Calculated properties

With HSE, we obtain for the C-F pair (CSi–FO) in low quartz (SiO2) (charge 0, spin 1/2, about C1 symmetry, nucleus: Si with 4 O at 1.61 to 1.64 Å, 2.67 Å from the atom with the most spin) a ∫(ρ↑ − ρ↓) dV over the atom's Voronoi cell of 0.004 electrons, an atomic s spin population ρs (PAW sphere) of 0.002 electrons, a p-projected spin magnetization within the atom's PAW sphere of 0.003 electrons and an integrated d spin density inside the atomic PAW sphere of 0.001 electrons.
Calculations on P on Si's site next to interstitial O in 4H-SiC (space group P63mc) (4H polytype, charge 0, spin 1/2, on the hexagonal site of Si, about Cs symmetry, nucleus: Si with 4 C at 1.88 to 1.90 Å, 2.71 Å from the atom with the most spin, mean of 2 alike) with HSE (remark: this charge is never the stable one) yield a ∫(ρ↑ − ρ↓) dV over the atom's Voronoi cell of 0.045 electrons, an atomic s spin population ρs (PAW sphere) of 0.004 electrons, a p-projected spin magnetization within the atom's PAW sphere of 0.001 electrons and an integrated d spin density inside the atomic PAW sphere of 0.010 electrons.
With HSE, we obtain for the Al-Co pair (Al_Si–Co_i) in diamond cubic Si (space group #227) (charge 0, spin 1, about C3v symmetry, nucleus: Si with 3 Si at 2.35 Å, 1 Al at 2.47 Å and 1 Co at 2.70 Å, 2.7 Å from the atom with the most spin, mean of 3 alike) a ∫(ρ↑ − ρ↓) dV over the atom's Voronoi cell of 0.001 electrons, an atomic s spin population ρs (PAW sphere) of 0.003 electrons, a p-projected spin magnetization within the atom's PAW sphere of -0.002 electrons and an integrated d spin density inside the atomic PAW sphere of 0.002 electrons.
With r2SCAN on HSE06 geometries, we obtain for a Ta interstitial defect (Ta_i) in monoclinic HfO2 (space group #14) (charge -2, spin 1/2, about C1 symmetry, nucleus: Ta with 5 O at 2.12 to 2.22 Å and 3 Hf at 2.56 to 2.84 Å, part of the defect and with the most spin) (remark: this charge is never the stable one) a ∫(ρ↑ − ρ↓) dV over the atom's Voronoi cell of 0.487 electrons.
Calculations on the F-F pair (F_i–F_i) in InGaZnO4 (space group #10) (Ga and Zn ordered in rows, charge -1, spin 1/2, about Cs symmetry, nucleus: F with 1 Ga at 1.89 Å and 1 Zn at 1.99 Å, part of the defect, 2.61 Å from the atom with the most spin, mean of 2 alike) with HSE (remark: this charge is never the stable one) yield a ∫(ρ↑ − ρ↓) dV over the atom's Voronoi cell of 0.002 electrons and a p-projected spin magnetization within the atom's PAW sphere of 0.002 electrons.
Calculations on a substitutional Y impurity at the Si site (YSi) in β-Si3N4 (charge +1, spin 1, about Cs symmetry, nucleus: Si with 4 N at 1.73 to 1.75 Å, 3.32 Å from the atom with the most spin, mean of 2 alike) with r2SCAN on HSE06 geometries yield a ∫(ρ↑ − ρ↓) dV over the atom's Voronoi cell of 0.001 electrons.
Calculations on an O self-interstitial (O_i) in A-type La2O3 (charge +1, spin 1/2, about Ci symmetry, nucleus: La with 7 O at 2.28 to 2.73 Å, 2.55 Å from the atom with the most spin, mean of 2 alike) with r2SCAN on HSE06 geometries (remark: this charge is never the stable one) yield a ∫(ρ↑ − ρ↓) dV over the atom's Voronoi cell of 0.009 electrons.
With r2SCAN on HSE06 geometries, we obtain for Sn on Zn's site next to a vacancy of Zn in wurtzite ZnO (space group P63mc) (charge +2, spin 1, about Cs symmetry, nucleus: Sn with 5 O at 1.93 to 2.33 Å, part of the defect, 4.42 Å from the atom with the most spin) a ∫(ρ↑ − ρ↓) dV over the atom's Voronoi cell of -0.001 electrons.